compound & space group & theory & Fröhlich coupling constant α for electrons & polaron binding energy for electrons [meV] & electron-polaron mass m_pol [m_0] & Frohlich coupling strength for holes & hole-polaron binding energy E_b [meV] & effective longitudinal optical phonon frequency [meV] \\
\hline
TaVO5 & P4/n & r2SCAN meta-GGA & 2.34 & 194 & 2.0 & 3.32 & 283 & 81 \\